{"formula": "silicon-I", "case": "fluorine-arsenic pair (F_i–As_Si), charge +1, spin 1/2, about Cs symmetry, nucleus: Si with 4 Si at 2.32 to 2.35 Å, 2.32 Å from the atom with the most spin, mean of 2 alike", "xc": "PBEsol on HSE06 geometries", "remark": "this charge is never the stable one; probably depends on the cell's size; the isotropic part lacks core polarization", "²⁹Si isotropic hyperfine coupling constant [MHz]": -26.1, "²⁹Si anisotropic hyperfine parameter b (with A∥ = a + 2b) [MHz]": -1.98}